Simulation summary

According to r²SCAN, Sr₂IrAl₂ [#12] (using the Sr₂IrGa₂ cell parameters) has a density of electronic states g(E) within roughly 0.2 eV on either side of the Fermi level of 0.601 states/eV per atom.

At the PBEsol level, MoVS₂Se₂ [#187] shows a density of electronic states g(E) within roughly 0.2 eV on either side of the Fermi level of 0.404 states/eV per atom, a spin polarization around the Fermi energy of -40.96 % and a largest single-site spin moment (m_max) of 0.839 Bohr magnetons.

According to WC, Nb₃MoN₃ [#71] has a density of electronic states g(E) within roughly 0.2 eV on either side of the Fermi level of 0.346 states/eV per atom.

According to HSE06, MoNbAs₃ [#12] (-0.8% biaxial strain parallel to (100)) has a density of electronic states g(E) within roughly 0.2 eV on either side of the Fermi level of 0.342 states/eV per atom.

According to WC, Hf₂Ge [#140] (-0.8% biaxial strain parallel to (110)) has a density of electronic states g(E) within roughly 0.2 eV on either side of the Fermi level of 0.415 states/eV per atom.

At the LDA level, SrIrPb [#129] (under 4 GPa pressure) shows a density of electronic states g(E) within roughly 0.2 eV on either side of the Fermi level of 0.563 states/eV per atom.

At the LDA level, TiZrVS₆ [#156] shows a density of electronic states g(E) within roughly 0.2 eV on either side of the Fermi level of 0.289 states/eV per atom, a spin polarization around the Fermi energy of 46.77 % and a largest single-site spin moment (m_max) of 0.977 Bohr magnetons.

According to GW (G0W0 from PBE), PdIn [#221] has a density of electronic states g(E) within roughly 0.2 eV on either side of the Fermi level of 0.354 states/eV per atom and a mean Fermi velocity ⟨v_F⟩ of 10.39 10⁵ m/s.

According to r²SCAN, TaRh₂Co [#40] has a density of electronic states g(E) within roughly 0.2 eV on either side of the Fermi level of 0.726 states/eV per atom, a G_H of 134.8 GPa, a polycrystalline Young's modulus (Hill) of 348.2 GPa, a Poisson's ratio (Voigt–Reuss–Hill average) of 0.292, a polycrystalline longitudinal sound velocity of 5.807 km/s and a transverse sound velocity v_t of the polycrystalline aggregate of 3.148 km/s.

According to PBEsol, MnIr₂Al₃ [#123] (biaxially strained by -3.6% in the (110) plane, cell otherwise fixed) has a density of electronic states g(E) within roughly 0.2 eV on either side of the Fermi level of 0.414 states/eV per atom, a spin polarization around the Fermi energy of -67.97 %, a largest single-site spin moment (m_max) of 1.350 Bohr magnetons, an elastic strain energy of 58.49 meV atom⁻¹ and a half-trace of the in-plane stress tensor (compression negative) of -22.02 GPa.

At the rev-vdW-DF2 level, Ta₃NbRu₄ [#139] shows a density of electronic states g(E) within roughly 0.2 eV on either side of the Fermi level of 0.826 states/eV per atom.

According to r²SCAN, Sr2CuPd3P4 [P-4m2] has a density of electronic states g(E) within roughly 0.2 eV on either side of the Fermi level of 0.352 states/eV per atom.

At the PBEsol level, rock-salt LuBi [#225] (ε = -1.5% along [001], all other strain components zero) shows a density of electronic states g(E) within roughly 0.2 eV on either side of the Fermi level of 0.153 states/eV per atom, a mean Fermi velocity ⟨v_F⟩ of 7.786 10⁵ m/s, an elastic strain energy of 3.495 meV atom⁻¹ and a uniaxial stress (tension positive) of -2.511 GPa.

According to r²SCAN, Co₄Pd₃Ir [#71] (remark: doubtful: the average over energy may be far from the value at the Fermi level itself, and can even change the other way) has a density of electronic states g(E) within roughly 0.2 eV on either side of the Fermi level of 0.737 states/eV per atom.

At the TM level, RbCoO₆I [#149] shows a density of electronic states g(E) within roughly 0.2 eV on either side of the Fermi level of 0.459 states/eV per atom, a spin polarization around the Fermi energy of -99.88 % and a largest single-site spin moment (m_max) of 0.666 Bohr magnetons.

At the r²SCAN level, FeRhPt [#107] (remark: not the ground state) shows a density of electronic states g(E) within roughly 0.2 eV on either side of the Fermi level of 0.672 states/eV per atom, a mean Fermi velocity ⟨v_F⟩ of 5.048 10⁵ m/s, a spin polarization around the Fermi energy of -34.62 % and a largest single-site spin moment (m_max) of 3.414 Bohr magnetons.

According to rSCAN, Nb2CrB6 [P6/mmm] (on the lattice of V2CrB6) has a density of electronic states g(E) within roughly 0.2 eV on either side of the Fermi level of 0.259 states/eV per atom, a spin polarization around the Fermi energy of 21.41 % and a largest single-site spin moment (m_max) of 1.982 Bohr magnetons.

At the LDA level, CaFe₂C₂ [#139] (under 2 GPa pressure) shows a density of electronic states g(E) within roughly 0.2 eV on either side of the Fermi level of 0.514 states/eV per atom.

According to LAK, NiCuAl2 [P4/mmm] (+1% biaxial strain in the (001) plane) has a density of electronic states g(E) within roughly 0.2 eV on either side of the Fermi level of 0.234 states/eV per atom and a mean Fermi velocity ⟨v_F⟩ of 9.157 10⁵ m/s.

At the GAM level, Zr5Se4 [I4/m] (-1% uniaxial strain along [110]) shows a density of electronic states g(E) within roughly 0.2 eV on either side of the Fermi level of 0.638 states/eV per atom.

According to r²SCAN, La₂InO₂ [#139] (remark: doubtful: the average over energy may be far from the value at the Fermi level itself, and can even change the other way) has a density of electronic states g(E) within roughly 0.2 eV on either side of the Fermi level of 0.884 states/eV per atom.

According to LAK, HfPd₂Cu [#123] has a density of electronic states g(E) within roughly 0.2 eV on either side of the Fermi level of 0.767 states/eV per atom and a mean Fermi velocity ⟨v_F⟩ of 3.027 10⁵ m/s.

According to revTPSS, Cr₂B [#140] has a density of electronic states g(E) within roughly 0.2 eV on either side of the Fermi level of 0.822 states/eV per atom.

According to PBEsol, TiW₇ [#123] has a density of electronic states g(E) within roughly 0.2 eV on either side of the Fermi level of 0.385 states/eV per atom.

At the PBEsol+SOC level, Mn2ZnGa [P4/mmm] shows a density of electronic states g(E) within roughly 0.2 eV on either side of the Fermi level of 0.528 states/eV per atom, a largest single-site spin moment (m_max) of 2.619 Bohr magnetons and a maximum absolute site-resolved orbital moment m_orb of 0.014 Bohr magnetons.

According to r2SCAN-L, Hf₂N [#136] has a density of electronic states g(E) within roughly 0.2 eV on either side of the Fermi level of 0.414 states/eV per atom.

At the N12 level, V₂CAs₂ [#166] (-0.75% biaxial strain parallel to (0001)) (remark: doubtful: the average over energy may be far from the value at the Fermi level itself, and can even change the other way) shows a density of electronic states g(E) within roughly 0.2 eV on either side of the Fermi level of 0.727 states/eV per atom.

According to rev-vdW-DF2, Nb₂ZrSeTe₅ [#156] (+1.2% biaxial strain parallel to (0001)) has a density of electronic states g(E) within roughly 0.2 eV on either side of the Fermi level of 0.672 states/eV per atom, an elastic strain energy of 2.610 meV atom⁻¹ and a half-trace of the in-plane stress tensor (compression negative) of 1.265 GPa.

At the PBEsol+SOC level, Au₆Al [#148] (under 15 GPa pressure) shows a density of electronic states g(E) within roughly 0.2 eV on either side of the Fermi level of 0.302 states/eV per atom.

According to MS-PBEl, TiTe2 [P63mc] has a density of electronic states g(E) within roughly 0.2 eV on either side of the Fermi level of 0.428 states/eV per atom.

At the WC level, Fe₅Al₃ [#65] (under uniaxial strain of -1.5% in the [001] direction) shows a density of electronic states g(E) within roughly 0.2 eV on either side of the Fermi level of 0.918 states/eV per atom, a spin polarization around the Fermi energy of -35.95 % and a largest single-site spin moment (m_max) of 1.966 Bohr magnetons.

According to r²SCAN, CrAg₃ [#221] has a density of electronic states g(E) within roughly 0.2 eV on either side of the Fermi level of 0.280 states/eV per atom, a mean Fermi velocity ⟨v_F⟩ of 8.797 10⁵ m/s, a spin polarization around the Fermi energy of -26.37 %, a G_H of 32.32 GPa, a polycrystalline Young's modulus (Hill) of 87.38 GPa and a C11 of 122.5 GPa.